- Cl solute at the (11-22)[1-100] STGB in hcp Ru, occupying Ru lattice sites, 1.06 solutes per nm²: r2SCAN meta-GGA minimum Cl-Ru distance 2.29 Å, q<sub>Bader</sub>(Cl solute) -0.50 e, normal expansion relative to the clean grain boundary 0.02 Å